[r2SCAN meta-GGA] ordered Hf0.5Zr1.5Sn [P-4m2]: plasma frequency = 2.93 eV, rms electron group velocity at EF = 3.32 ×10⁵ m/s, interconnect figure of merit ρλ = 21.1 ×10⁻¹⁶ Ω m², minimum plasma frequency = 1.75 eV, largest intraband plasma frequency = 3.37 eV, resistivity–mean free path product along the best axis = 16.2 ×10⁻¹⁶ Ω m²
[r2SCAN+rVV10] Y6GeTe2Se3 [C2/m]: real relative permittivity (n² − k²) at 633 nm = 2.9, imaginary permittivity ε″ at 633 nm = 4.6
[r2SCAN+rVV10 shifted to the HSE06 gap] Tm2Te5O13 [P-1]: long-wavelength refractive index = 2.09, electronic dielectric constant = 4.37, RI at 589 nm = 2.15, birefringence Δn at long wavelengths = 0.058, birefringence value (Δn) at λ = 589 nm = 0.066, Abbe no. = 25
[r2SCAN meta-GGA] Ti6AlP2 [P-62m]: wavelength of the dip in R(λ) = 520 nm, R_min at the reflectivity dip = 42 %